Simulation summary

1. orthorhombic CuMgO₂ (Cmme): r²SCAN+U maximum local magnetic moment 0.62 Bohr magnetons, μ0M 0.00 T, lowest energy among non-FM spin configurations, referenced to FM -101 meV per magnetic atom
2. monoclinic Be₂Mn₂Al₃Ir₅Se₁₆ (P2/m): DFT-r2SCAN maximum local magnetic moment 4.17 Bohr magnetons, μ0M 0.00 T, lowest energy among non-FM spin configurations, referenced to FM -24 meV per magnetic atom